## rhombohedral Sr-Ir-Zn compound Sr2IrZn (space group R3m), neutral Ir-on-Zn antisite defect, 28-atom supercell, referenced to the pure elements
HSE results
remark: doubtful: it includes the strain energy of another functional's geometry
defect formation enthalpy ΔH_f: 0.21 eV

## tetragonal Hf-Zr-Pt-Pd compound HfZr3Pt4Pd8 (space group I4/mmm)
PET-OMAD-S (machine-learned potential) results
atomic volume: 15.7 Å³/atom

## trigonal AsB6N3P2 (space group P3m1), neutral N-site vacancy (site 3 of 3), 48-atom supercell, referenced to the pure elements
r²SCAN results
remark: doubtful: the cell, or its vacuum, may be too small for this result
defect formation enthalpy ΔH_f: 4.33 eV

## wurtzite-stannite Ag2GeS4Zn(010) surface, d_slab = 13.9 Å
GGA-PBEsol results
E_surf: 0.24 J m-2

## monoclinic Ag-Cu-Al compound Ag5CuAl4 (space group Pm), neutral Ag-site vacancy (site 3 of 5), 40-atom supercell, referenced to the pure elements
HSE results
remark: doubtful: it includes the strain energy of another functional's geometry
defect formation enthalpy ΔH_f: 0.42 eV

## monoclinic Ni-Au-Zn compound NiAuZn3(010) surface (space group P2_1/m), d_slab = 7.3 Å
HISS+SOC results
remark: doubtful: it includes the strain energy of another functional's geometry
E_surf: 1.38 J m-2

## Y2AgNi3Ge4 (space group C222), Zn substituting for Ge (site 2 of 3), 1 in 12
HSE results
remark: doubtful: it includes the strain energy of another functional's geometry
substitution energy E_sub: 0.45 eV

## BaLa2ZnS5 (space group I4/mcm), Y substituting for La, 1 in 8
HSE results
calculated widest gap in the density of states around E_F: 2.268 eV
calculated energy gap between occupied and unoccupied states: 2.268 eV

## tetragonal BaGe2Mg4Si (space group P4/mmm), neutral Ge self-interstitial, cell size N_atoms = 32
MGGAC results
density of states within about 0.4 eV of the Fermi energy: 0.165 states/eV per atom

## trigonal strontium zinc fluoride (SrZn2F6) (space group P-31m)
HSE results
calculated widest gap in the density of states around E_F: 7.131 eV
calculated energy gap between occupied and unoccupied states: 7.131 eV

## Ba2EuNbO6 (space group I4/m), neutral O vacancy (6-fold site), 30-atom cell
GGA-PBEsol results
density of states within about 0.4 eV of the Fermi energy: 0.810 states/eV per atom
spin polarization near the Fermi level: 99.56 %
total magnetic moment per cell: 20 Bohr magnetons
highest spin moment of any atom: 6.314 Bohr magnetons

## cubic Ti-Mo-Mn compound TiMo2Mn (space group F-43m)
HSE results
density of states within about 0.4 eV of the Fermi energy: 0.662 states/eV per atom

## Ti5GeSb2 (space group I4/mcm), (101) surface, 4.6 Å film
r²SCAN results
density of states within about 0.2 eV of the Fermi energy: 1.161 states/eV per atom

## cubic potassium bismuthate (KBiO3) (space group Pn-3), neutral O-site vacancy (2-fold site), cell size N_atoms = 60
HSE results
calculated widest gap in the density of states around E_F: 1.484 eV
calculated energy gap between occupied and unoccupied states: 0.402 eV
observed: undoped KBiO3 (phase not stated): band gap 2.04 eV

## orthorhombic indium bismuth telluride (In5Bi2Te) (space group Fmm2), neutral In-site vacancy (next to 4 In and 1 Te), cell size N_atoms = 32
HSE results
density of states within about 0.4 eV of the Fermi energy: 0.367 states/eV per atom

## GaAlB2P4 (space group Cm)
GGA-PBEsol results
K_0: 116 GPa